DFT results

| crystal | space group | case | functional | remark | result |
|---|---|---|---|---|---|
| pentatitanium trisilicide (Ti5Si3) | No. 193 | Bi_Si defect, element-rich limits at μi = μi(pure element) or where a vacancy formation energy reaches zero, other compounds neglected | PBEsol on r2SCAN geometries | not checked against measurements | dissolution energy of Bi from bulk Bi (Ti-rich) 0.00 eV; dissolution energy of Bi from bulk Bi (Si-rich) 2.24 eV |
| TiSi2 | Fddd | Re on Si's site, rich limits set by the pure elements or spontaneous vacancies, ignoring other compounds | PBEsol on r2SCAN geometries | not checked against measurements | dissolution energy of Re from bulk Re (Ti-rich) 0.91 eV; dissolution energy of Re from bulk Re (Si-rich) 1.91 eV |
| tantalum disilicide (TaSi2) | No. 180 | Y_Ta defect, element-rich limits at μi = μi(pure element) or where a vacancy formation energy reaches zero, other compounds neglected | PBEsol on r2SCAN geometries | not checked against measurements | dissolution energy of Y from bulk Y (Ta-rich) 1.36 eV; dissolution energy of Y from bulk Y (Si-rich) -0.39 eV |
| an extra W atom in amorphous Zr2Al2O7 | - | charge +3, Fermi level at mid-gap, mean over cells' lowest sites | r2SCAN | not checked against measurements; a learned potential made the glass | E_sol (ref. bulk W) 2.10 eV; solution energy with a gas-phase W atom as reference -5.83 eV |
| Ta4N5 | I4/m | interstitial Sc | optB86b-vdW on r2SCAN geometries | not checked against measurements | dissolution energy of Sc, referenced to bulk Sc -1.87 eV |
| amorphous Y2O3 | - | one N2 molecule, at one cell's lowest site, centred 1.41 Å from the nearest atom of the undisturbed glass, closest contact N to O 2.51 Å | PBE0-D3(BJ) on r2SCAN+rVV10 geometries | not checked against measurements; a learned potential made the glass; bonds of the glass change; counted from a lower form of the glass | incorporation energy relative to the isolated gas species (negative if bound) 0.51 eV |
| interstitial Ti in Si-rich a-SiN:H (13 at.% H) | - | charge state q = +2, electron chemical potential at midgap, average over the cells' most stable sites | PBEsol on r2SCAN geometries | not checked against measurements; the glass is a bond-switching model; this method may prefer other sites | E_sol (ref. bulk Ti) 1.52 eV; solution energy with a gas-phase Ti atom as reference -4.30 eV |
| Ti2AlC | No. 194 | Nb_i defect | optB86b-vdW on r2SCAN geometries | not checked against measurements; it pushes an atom of Ti off its site | dissolution energy of Nb, referenced to bulk Nb 2.10 eV |
| titanium monosilicide (TiSi) | No. 62 | Re_Ti defect, element-rich limits at μi = μi(pure element) or where a vacancy formation energy reaches zero, other compounds neglected | PBEsol on r2SCAN geometries | not checked against measurements | dissolution energy of Re from bulk Re (Ti-rich) 1.77 eV; dissolution energy of Re from bulk Re (Si-rich) 0.06 eV |
| hafnium(III) nitride (HfN) | No. 225 | Sn_Hf defect | optB86b-vdW on r2SCAN geometries | not checked against measurements | dissolution energy of Sn with elemental bulk Sn and Hf as reference states 6.45 eV |
| trinickel silicide (Ni3Si) | No. 221 | Pd_Ni defect, element-rich limits at μi = μi(pure element) or where a vacancy formation energy reaches zero, other compounds neglected | PBEsol on r2SCAN geometries | not checked against measurements | dissolution energy of Pd from bulk Pd (Ni-rich) 0.43 eV; dissolution energy of Pd from bulk Pd (Si-rich) -0.27 eV |
| zirconium(III) nitride (ZrN) | No. 225 | In_Zr defect | optB86b-vdW on r2SCAN geometries | not checked against measurements | dissolution energy of In with elemental bulk In and Zr as reference states 5.34 eV |
| single interstitial P atom in a-Mo2C | - | optimized from starting points in the largest free-volume pockets, avg. over sites | r2SCAN | not checked against measurements; a learned potential made the glass | E_sol (ref. bulk P) -0.27 eV |
| single interstitial Pb atom in a-Si3N4 | - | charge state q = +1, electron chemical potential at midgap, average over the cells' most stable sites | DD-PBE0 on r2SCAN geometries | not checked against measurements; a learned potential made the glass; the guest binds to a flaw of the glass in some cells; charge or spin leaves the guest in some cells | solution energy with a gas-phase Pb atom as reference -0.13 eV |
| OsAl | No. 221 | Ca_Os defect, element-rich limits at μi = μi(pure element) or where a vacancy formation energy reaches zero, other compounds neglected | optB86b-vdW on r2SCAN geometries | not checked against measurements | dissolution energy of Ca from bulk Ca (Os-rich) 2.02 eV; dissolution energy of Ca from bulk Ca (Al-rich) 1.29 eV |
| single interstitial Ni atom in a-La2Si2O7 | - | charge state q = +1, electron chemical potential at midgap, average over the cells' most stable sites | DD-PBE0 on r2SCAN geometries | not checked against measurements; a learned potential made the glass; the glass settled further in some cells | solution energy with a gas-phase Ni atom as reference -3.19 eV |
| single interstitial La atom in a-Zr2Al2O7 | - | charge state q = +3, electron chemical potential at midgap, average over the cells' most stable sites | PBEsol on r2SCAN geometries | not checked against measurements; a learned potential made the glass | E_sol (ref. bulk La) -4.35 eV; solution energy with a gas-phase La atom as reference -9.09 eV |
| single interstitial Ir atom in a-AlN | - | charge state q = +1, electron chemical potential at midgap, average over the cells' most stable sites | PBEsol on r2SCAN geometries | not checked against measurements; a learned potential made the glass; the glass settled further in some cells | E_sol (ref. bulk Ir) 2.63 eV; solution energy with a gas-phase Ir atom as reference -5.74 eV |
| niobium diboride (NbB2) | No. 191 | Bi_Nb defect | RPBE on r2SCAN geometries | not checked against measurements | dissolution energy of Bi with elemental bulk Bi and Nb as reference states 8.30 eV |
| an extra Sn atom in hydrogenated amorphous silicon carbonitride (SiCN:H) with 21% H | - | charge +4, Fermi level at mid-gap, mean over cells' lowest sites | PBEsol on r2SCAN geometries | not checked against measurements; the glass is a bond-switching model; charge or spin leaves the guest in some cells; the guest binds to a flaw of the glass in some cells | E_sol (ref. bulk Sn) 4.70 eV; solution energy with a gas-phase Sn atom as reference 1.14 eV |
| Ni2Al3 | No. 164 | In_Al defect, most favorable crystallographically distinct site | RPBE on r2SCAN geometries | not checked against measurements | dissolution energy of In with elemental bulk In and Al as reference states 1.06 eV |
| Ru2Al3 | I4/mmm | interstitial B, most stable site, B next to 2 Al and 4 Ru, B taken from α-rhombohedral B | RPBE on rescaled r2SCAN geometries | not checked against measurements | solution energy E_sol excluding zero-point energy 0.92 eV |
| AuAl2 | Fm-3m | interstitial Br, most stable site, Br next to 4 Al and 1 Au, host Au displaced off the lattice sites, Br taken from HBr with release of H2 | r2SCAN+rVV10 on rescaled r2SCAN geometries | not checked against measurements; the lowest interstitial has a host atom off its site, which may take a high barrier to reach; in the undisturbed crystal it would dissolve less, bind to vacancies much more strongly and perhaps move faster | solution energy E_sol excluding zero-point energy 3.34 eV; energy of solution corrected for zero-point vibrations using r2SCAN frequencies 3.33 eV |
| an extra Co atom in organosilicate glass (SiCOH) with CH2 as a quarter of its bridges | - | charge +2, Fermi level at mid-gap, mean over cells' lowest sites | DD-PBE0 on r2SCAN geometries | not checked against measurements; the glass is a bond-switching model | solution energy with a gas-phase Co atom as reference 0.00 eV |
| RuTi | Pm-3m | Nb on Ru's site, rich limits set by the pure elements or spontaneous vacancies, ignoring other compounds | RPBE on r2SCAN geometries | not checked against measurements | dissolution energy of Nb from bulk Nb (Ru-rich) 1.59 eV; dissolution energy of Nb from bulk Nb (Ti-rich) 0.11 eV |
| single interstitial Mn atom in a-Al2O3 | - | charge state q = +3, electron chemical potential at midgap, average over the cells' most stable sites | r2SCAN+rVV10 on r2SCAN geometries | not checked against measurements; a learned potential made the glass; the glass settled further in some cells | E_sol (ref. bulk Mn) 1.23 eV; solution energy with a gas-phase Mn atom as reference -2.23 eV |
| vanadium aluminium carbide (V2AlC) | No. 194 | Ir_V defect | r2SCAN | not checked against measurements | dissolution energy of Ir with elemental bulk Ir and V as reference states 1.42 eV |
| single interstitial Ti atom in a-La2O3 | - | charge state q = +4, electron chemical potential at midgap, average over the cells' most stable sites | DD-PBE0 on r2SCAN geometries | not checked against measurements; a learned potential made the glass; the glass settled further in some cells; this method may prefer other sites | solution energy with a gas-phase Ti atom as reference -10.59 eV |
| divanadium nitride (V2N) | No. 162 | Be_V defect, element-rich limits at μi = μi(pure element) or where a vacancy formation energy reaches zero, other compounds neglected | r2SCAN | not checked against measurements | dissolution energy of Be from bulk Be (V-rich) 1.90 eV; dissolution energy of Be from bulk Be (N-rich) 0.25 eV |
| an extra Ni atom in borophosphosilicate glass with three B and two P to 14 Si | - | charge -1, Fermi level at mid-gap, mean over cells' lowest sites | DD-PBE0 on r2SCAN geometries | not checked against measurements; the glass is a bond-switching model | solution energy with a gas-phase Ni atom as reference 1.02 eV |
| an extra Ni atom in amorphous Si4O5N2 | - | charge +1, Fermi level at mid-gap, mean over cells' lowest sites | DD-PBE0 on r2SCAN geometries | not checked against measurements; a learned potential made the glass | solution energy with a gas-phase Ni atom as reference -2.24 eV |
| iridium monosilicide (IrSi) | No. 62 | Ni_Ir defect, element-rich limits at μi = μi(pure element) or where a vacancy formation energy reaches zero, other compounds neglected | r2SCAN | not checked against measurements | dissolution energy of Ni from bulk Ni (Ir-rich) 0.18 eV; dissolution energy of Ni from bulk Ni (Si-rich) -1.28 eV |